Simulation summary

trigonal Pd2Al3 in P-3m1, random distribution of palladium vacancies, 15% of Pd sites, equivalent to 6.0 per 100 total lattice sites / DFT-PBEsol / typical nearest-neighbour Pd–Pd separation 2.88 Å / typical shortest Pd–Al distance for each Pd atom 2.51 Å / typical nearest-neighbour Al–Al separation 2.82 Å